First-principles data

1. AuRuF<sub>6</sub> (C2/m): r2SCAN+rVV10 first-neighbor distance r(Ru–F) 1.87 Å, first-neighbor distance r(Au–F) 2.14 Å
2. Cm(H2PO2)3·H2O (P-1): r2SCAN+rVV10 first-neighbor distance r(H–O) 0.98 Å, first-neighbor distance r(H–P) 1.41 Å, first-neighbor distance r(P–O) 1.51 Å, closest curium–oxygen separation 2.38 Å
3. Y<sub>3</sub>WC<sub>3</sub> (Cmcm): r2SCAN first-neighbor distance r(W–C) 1.95 Å, first-neighbor distance r(Y–C) 2.49 Å
4. Y<sub>3</sub>ScCu<sub>2</sub> (Pmc2<sub>1</sub>): r2SCAN first-neighbor distance r(Y–Cu) 2.75 Å, first-neighbor distance r(Sc–Cu) 2.84 Å
5. Cu<sub>2</sub>CrSe<sub>4</sub> (P-42m): r2SCAN+rVV10 first-neighbor distance r(Cr–Se) 2.26 Å, first-neighbor distance r(Cu–Se) 2.36 Å
6. Zr<sub>5</sub>GeBi<sub>3</sub> (P6<sub>3</sub>/mcm): r2SCAN first-neighbor distance r(Zr–Ge) 2.74 Å, minimum Zr–Zr interatomic distance 2.98 Å, first-neighbor distance r(Zr–Bi) 3.05 Å
7. Na<sub>2</sub>Sn(OH)<sub>6</sub> (R-3): r2SCAN+rVV10 first-neighbor distance r(O–H) 0.97 Å, first-neighbor distance r(Sn–O) 2.07 Å, first-neighbor distance r(Na–O) 2.36 Å
8. Ti6Pt5Cu (C2/m): r2SCAN first-neighbor distance r(Ti–Pt) 2.72 Å, first-neighbor distance r(Ti–Cu) 2.77 Å
9. KVP<sub>2</sub>O<sub>7</sub> (P2<sub>1</sub>/c): r2SCAN+U first-neighbor distance r(P–O) 1.50 Å, first-neighbor distance r(V–O) 1.94 Å, first-neighbor distance r(K–O) 2.73 Å
10. CsTlGeO4 (P21/m): r2SCAN first-neighbor distance r(Ge–O) 1.74 Å, first-neighbor distance r(Tl–O) 2.21 Å, first-neighbor distance r(Cs–O) 2.87 Å
11. Cr<sub>2</sub>P<sub>5</sub>O<sub>16</sub> (P2/c): r2SCAN+U first-neighbor distance r(P–O) 1.49 Å, first-neighbor distance r(Cr–O) 1.89 Å
12. Cs<sub>2</sub>SrPaSe<sub>4</sub> (P2/m): r2SCAN+rVV10 first-neighbor distance r(Pa–Se) 2.85 Å, first-neighbor distance r(Sr–Se) 3.09 Å, first-neighbor distance r(Cs–Se) 3.52 Å